First-principles data

compound	symmetry	theory	result
Y5Se7	C2/m	r2SCAN+rVV10	Y–Se nearest-neighbor distance 2.79 Å
V2CS	P63/mmc	r2SCAN	V–C nearest-neighbor distance 2.06 Å; V–S nearest-neighbor distance 2.46 Å